First-principles data

Interstitial H in 4H-SiC [P63mc] (in its lowest form at each charge) was studied in HSE06 (remark: not checked against measurements), where its lowest eigenvalue of the elastic dipole tensor in charge state -1, with the Fermi level at the VBM (positive for lattice expansion) equals 2.2 eV, its intermediate principal component of the defect elastic dipole in charge state -1, Fermi energy at the valence-band maximum, positive for a defect that expands the host equals 2.2 eV and its P<sub>max</sub>(q = -1, E<sub>F</sub> = E<sub>VBM</sub>), largest eigenvalue of the elastic dipole tensor (positive = expansion) equals 7.0 eV.